Calculated properties

| crystal | system | method | remark | result |
|---|---|---|---|---|
| O vacancy in the vicinity of the a-InGaZn₄O₇/a-HfO₂ interface | a-InGaZn₄O₇ side of interface 2, d = 0.9 Å | HSE | one site in one model; the glass itself may hold the carrier; a nearby site is lower; a lower state of another sort isn't counted; a lower structure may be missing; this method missed its lab check | transition level above valence band of amorphous InGaZn4O7 (+2/+1) 1.51 eV |
| N substituting for O near the a-Al₂O₃/a-InGaZn₄O₇ interface | a-InGaZn₄O₇ side of interface 1, d = 6.4 Å | r²SCAN | one site in one model; a metastable level in HSE06; the glass itself may hold the carrier; includes a wider rearrangement of the stack; the same calculation in HSE06 missed its lab check | transition level above valence band of amorphous InGaZn4O7 (+1/0) 0.82 eV |